Calculated properties

Sb-doped polar orthorhombic Hf₀.₅Zr₀.₅O₂ (Pca2₁) with Sb on 12.5% of cation sites and charge-compensating vacancies on 3.12% of O sites, stress-free, one quasi-random Hf14Zr14Sb4O62 cell, uniform polarization reversal with the polar and spacer layers swapping roles
functional: r2SCAN+rVV10
remark: this method missed its lab check; real films switch at far lower fields
intrinsic coercive field for forward switching, from the steepest slope of the energy path: 11.1 MV/cm
intrinsic E_c from the steepest slope of the path (backward): 5.6 MV/cm

gas-phase dissociative ionization e⁻ + GaMe(NH2)2 → GaMe(NH2) + NH2⁺ + 2 e⁻
functional: r2SCAN-D4//ωB97X-D3(BJ)
remark: not checked against measurements
E_th (thermochemical, 0 K): 14.73 eV

gas-phase dissociative electron attachment e⁻ + ZrCl3(OSiMe3) → ZrCl2(OSiMe3) + Cl⁻
functional: PBE0-D3(BJ)//ωB97X-D3(BJ)
remark: not checked against measurements
E_th (thermochemical, 0 K): 1.48 eV

amorphous InGaZnO4 of low density (5.53 g/cm³), Zn atom (neighbours O at 1.85, 1.90 and 1.93 Å; nearest metal Ga at 3.01 Å; 2.41 Å from the defect) at an O vacancy holding one H (charge 0; as H on metal; the missing O was bonded to 2 In and 1 Zn; nearest metals In at 1.9 Å, In at 2.3 Å, Zn at 2.4 Å, In at 3.2 Å and Zn at 3.3 Å)
functional: DFT-r2SCAN
remark: a learned potential made the glass; this form is never the stable one in HSE06
spin-up minus spin-down s-electron count in the atomic PAW sphere: 0.000 electrons
p-orbital spin population in the atom's PAW sphere: 0.003 electrons
l = 2 spin population in the atom's PAW augmentation sphere: 0.005 electrons